| compound | symmetry | system | experiment | theory | remark | result |
|---|---|---|---|---|---|---|
| tetragonal Sc3Se(110) surface | I-4, tetragonal | 7.8 Å film | - | HISS | doubtful: it includes the strain energy of another functional's geometry | surface energy 1.03 J/m2 |
| rhombohedral Al3As4Ga4P3 | R3m, rhombohedral | neutral P self-interstitial, 42-atom cell, from the pure elements | - | HSE06 | doubtful: it includes the strain energy of another functional's geometry | formation energy 3.24 eV |
| rhombohedral Ge4Sn2Te7 | R-3m, rhombohedral | Si on the Ge site (site 2 of 2), 1 in 16 | - | MACE-MPA-0 (machine-learned potential) | doubtful: it includes the strain energy of another functional's geometry | substitution energy 0.57 eV |
| orthorhombic B2CoMo2(100) surface | Immm, orthorhombic | 9.4 Å film | - | PBEsol | - | surface energy 4.23 J/m2 |
| monoclinic C3Hf6N4Zr | C2/m, monoclinic | neutral Hf-site vacancy (next to 6 C), 42-atom cell, from the pure elements | - | vdW-DF2 | doubtful: it includes the strain energy of another functional's geometry | formation energy 6.60 eV |
| GeBiTe3 | P-1 | neutral F interstitial, 30-atom cell, from the pure elements | - | r2SCAN+rVV10 | - | formation energy -2.79 eV |
| rhombohedral As2SeTe2 | R-3m, rhombohedral | two-dimensional crystal, 1 layer | - | PET-MAD-S 1.6+D3(BJ) (machine-learned potential) | - | formation energy 0.01 eV/atom |
| triclinic Mo4S2Se3Te3 | P1, triclinic | neutral Mo-site vacancy (next to 2 S, 1 Se and 3 Te), 24-atom cell, from the pure elements | - | HSE06 | doubtful: it includes the strain energy of another functional's geometry | formation energy 4.49 eV |
| orthorhombic Mo3Nb2Ta(010) surface | Amm2, orthorhombic | 8.0 Å film | - | r2SCAN | - | surface energy 3.19 J/m2 |
| NiAs-type PtSn | P63/mmc | Y substituting for Pt, 1 in 16 | - | r2SCAN+SOC | doubtful: it includes the strain energy of another functional's geometry | substitution energy 1.29 eV |
| tetragonal Al4Mo2Sc | I4/mmm, tetragonal | neutral C interstitial, 28-atom cell, from the pure elements | - | PBEsol | - | formation energy 1.25 eV |
| tetragonal AgCaF4 | I4/mcm, tetragonal | Cl on the F site, 1 in 16 | - | AM05 | doubtful: it includes the strain energy of another functional's geometry | substitution energy 2.23 eV |
| tetragonal Cd3S4Sn | I-42m, tetragonal | - | - | optB86b-vdW | - | calculated band gap 1.30 eV |
| orthorhombic dibarium silicate | Pnma, orthorhombic | - | formation enthalpy = -549.03 kcal/mol (298 K) | vdW-DF-cx | doubtful: it includes the strain energy of another functional's geometry | formation energy -3.21 eV/atom |
| monoclinic MgSSe2Zn2 | Cm, monoclinic | - | - | HSE06 | - | calculated band gap 2.97 eV |
| Rb2TeCl6 | I4/m | (101) surface, 17.7 Å film | - | r2SCAN | - | electron affinity 3.43 eV |